DFT results

PBEsol on rescaled r2SCAN geometries gives a freestanding NW (wire axis ∥ [0001], D = 0.43 nm) of trigonal Cu₂Al₃ (P3̄m1, #164) (wire stoichiometry Al₃Cu₂, 5 atoms in the 1D unit cell) (remark: not checked against measurements) an energy per atom relative to the bulk crystal at 0 K of 1.321 eV per atom and an energy relative to bulk, normalised to the nominal surface area (T = 0 K) of 1.57 J/m^2. PBEsol on rescaled r2SCAN geometries predicts that a free-standing (001) slab, 1.29 nm thick, of tetragonal Pt₂Si (diplatinum silicide) (I4/mmm, #139) (9-atomic-layer slab with two Si-terminated surfaces) (remark: not checked against measurements) has an excess energy with respect to bulk at 0 K with diamond-cubic silicon as the reference for surplus atoms of 0.170 eV per atom and an excess energy per unit nominal surface area at 0 K with diamond-structure silicon as the reference for surplus atoms of 1.14 J/m^2. PBEsol on rescaled r2SCAN geometries predicts that a free-standing 0.74 nm thick (100) film of Ni2Si (Pnma) (18 atomic layers, both faces Ni-terminated and cut 0.63 Å above the next Ni layer) (remark: not checked against measurements) has an energy per atom relative to the bulk crystal at 0 K of 0.383 eV per atom and an energy relative to bulk, normalised to the nominal surface area (T = 0 K) of 2.13 J/m^2. PBEsol on rescaled r2SCAN geometries predicts that a freestanding NW (wire axis ∥ [21̄1̄0], D = 0.58 nm) of trigonal Pt₂Al₃ (P3̄m1, #164) (wire stoichiometry Al₄Pt₃, 7 atoms in the 1D unit cell) (remark: not checked against measurements) has a per-atom excess energy E_exc vs. bulk (0 K, extra atoms vs. Pt metal) of 1.277 eV per atom and a 0 K surface excess energy per nominal area with a metallic Pt reservoir for off-stoichiometric atoms of 1.87 J/m^2. r²SCAN gives a free-standing (111) slab, 0.64 nm thick, of cubic TaC (tantalum(IV) carbide) (Fm3̄m, #225) (5-atomic-layer slab with two Ta-terminated surfaces) (remark: not checked against measurements) a per-atom excess energy E_exc vs. bulk (0 K, extra atoms vs. Ta metal) of 0.481 eV per atom and a 0 K surface excess energy per nominal area with a metallic Ta reservoir for off-stoichiometric atoms of 2.23 J/m^2. RPBE on rescaled r2SCAN geometries gives a freestanding NW (wire axis ∥ [110], D = 0.44 nm) of tetragonal Os₂Al₃ (I4/mmm, #139) (wire stoichiometry Al₃Os₂, 5 atoms in the 1D unit cell) (remark: not checked against measurements; partly reconstructed from the ideal cut) an energy per atom relative to the bulk crystal at 0 K of 1.712 eV per atom and an energy relative to bulk, normalised to the nominal surface area (T = 0 K) of 2.18 J/m^2.